DFT results

Mo2WO9 [Cmmm]
functional: PET-OMat-S (machine-learned potential)
remark: doubtful: the cell and its end members may not have kept one structure
alloy formation enthalpy from the P6/mmm parent compounds WO₃ and MoO₃: 2.934 meV/atom